DFT-PBEsol predicts that the band of the antisymmetric Si-H stretch of SiH2 bonded to C and Si (one mode per cell) at the reacting site after the step Si2H6(g) → Si2H5* + H* (at the two atoms of one dimer (bare Si and bare C)) on clean Si(001)-2×1 (2.4 nm² cell) (remark: the product may have lower forms) has an ω_harm of 2121 cm⁻¹.
TASK predicts that interstitial hydrogen near the interface between amorphous Al2O3 and the underlying amorphous InGa3Zn2O8 (distance to interface 1 = 4.0 Å, in a-InGa3Zn2O8, CN(O) = 1 at q = +1, CN(Ga) = 1 and CN(Zn) = 1 at q = -1) (remark: one site in one model; includes a wider rearrangement of the stack; the same calculation in HSE06 missed its lab check) has an effective correlation energy U_eff at charge state 0 of -5.22 eV.
transition-state theory on optB88-vdW//r2SCAN+rVV10 gives the reaction hexyne → C6H10(HO)* (in which the surface's Si-O bond parts, with what it took from the surface in brackets; hexyne = 3-hexyne) on amorphous SiO2 with 4.1 OH per nm² (1.45 nm² cell, gas at 10 Pa) (remark: r2SCAN+rVV10 missed its lab check on sticking probabilities; one patch of a glass that a learned potential made; the slab has a lower form; with estimated vibrations) a log10 k_fwd (k_fwd in s⁻¹, adsorbed reactant) at 250 °C of -7.0.
DD-PBE0 + transition-state theory with r2SCAN prefactors gives O vacancy in a-InGaZnO4 (quench rate 3 K/ps) (averaged across sites) (remark: a learned potential made the glass; not checked against measurements; in r2SCAN it would probably ionise first at most sites; a larger cell would probably lower r2SCAN's barrier at most sites) a log₁₀ Γv (Γv in s⁻¹), minimum-barrier vacancy hop, charge 0, T = 100 °C of -10.3, a log₁₀ Γv (Γv in s⁻¹), minimum-barrier vacancy hop, charge 0, T = 250 °C of -3.3 and a log₁₀ Γv (Γv in s⁻¹), minimum-barrier vacancy hop, charge 0, T = 400 °C of 0.5.
one-shot HSE06 on r2SCAN+rVV10 orbitals and geometries predicts that an isolated slab with 6 metal-atom layers built from bulk P21/c HfO2 in the (010) orientation (clean surface, 1×2 supercell) (remark: this method missed its lab check; the k-mesh can miss a band edge) has a bulk-referenced ionization potential (average of the two surfaces) of 9.00 eV.
ωB97M-V//r2SCAN+rVV10 gives Mo(CO)6 adsorbed on a full inhibitor layer of butylphosphonic acid (bound by BuPO3H2 + OH* → PC4H10O3* + H2O; 5.4 per nm²), less one molecule per cell, on a-Al2O3 with an OH site density of 7.2 sites/nm² (1.11 nm² supercell) (remark: not checked against measurements; one patch of a glass that a learned potential made; the reference layer relaxed to a lower form; the slab has a lower form) a non-dissociative adsorption energy (negative if bound) of -0.71 eV.
rev-vdW-DF2//r2SCAN+rVV10 predicts that the reaction C3H8ClSi* + H2O → SiMe3Cl + OH* at a full inhibitor layer of chlorotrimethylsilane (bound by SiMe3Cl → SiC3H8Cl* + ½ H2; 1.9 per nm²) on clean ruthenium (0001) surface (1.57 nm² supercell) (remark: r2SCAN+rVV10 missed its lab check on layers' densities and losses; a barrierless path may exist; some of the layer's molecules broke further as it was packed; the reference surface relaxed to a lower form; the surface rearranged as it relaxed) has a transition-state energy relative to the separated reactants of 0.86 eV.
rev-vdW-DF2//r2SCAN+rVV10 predicts that the reaction MoOCl4 → MoOCl3* + Cl* at a full inhibitor layer of ethanol (bound by EtOH → C2H5O* + ½ H2; 6.7 per nm²) on clean tungsten (110) surface (1.48 nm² supercell) (remark: not checked against measurements; includes a rearrangement of the surface) has a reaction energy from the separated reactants to the adsorbed products of -2.04 eV.
r2SCAN+rVV10//rev-vdW-DF2 predicts that H2* → 2 H* on Mo(110) (remark: the same calculation in rev-vdW-DF2 missed its lab check; it probably has a faster way to split) has a transition-state energy relative to the adsorbed reactant of 0.05 eV and a transition-state level on the energy profile, with the gas-phase reactant as zero of -0.45 eV.
harmonic transition-state theory on r2SCAN+rVV10//rev-vdW-DF2 predicts that Ir–CH3C(O)CC(CH3)O bond cleavage in adsorbed Ir(CH3C(O)CC(CH3)O) on Ir(111), with both fragments staying adsorbed (remark: the same calculation in rev-vdW-DF2 missed its lab check on barriers) has a log10(k1/s⁻¹), forward step, T = 200 °C of 3.3, a log10(k1/s⁻¹), forward step, T = 300 °C of 5.1, a log10(k1/s⁻¹), forward step, T = 400 °C of 6.4 and a log10 of the reverse rate constant in s⁻¹ at 300 °C, per site at unit coverages of 7.5.
DFT (r2SCAN) gives a Vac_Ni center in NiSi2 (nickel disilicide) (Fm-3m) (remark: this method missed its lab check on diffusion in compounds) a migration barrier of 2.25 eV.
ωB97M-V//ωB97X-D3(BJ) predicts that gaseous InCl2(dmp) (name: dichloro(3-dimethylaminopropyl)indium) has a proportion of C 2p character in the vertically ionised molecular orbital of 50 %, a proportion of Cl 3p character in the vertically ionised molecular orbital of 20 %, a proportion of N 2p character in the vertically ionised molecular orbital of 9 %, a proportion of H 1s character in the vertically ionised molecular orbital of 8 %, a proportion of In 5p character in the vertically ionised molecular orbital of 4 % and a r.m.s. radius of the orbital that loses an electron on vertical ionisation of 2.2 angstrom.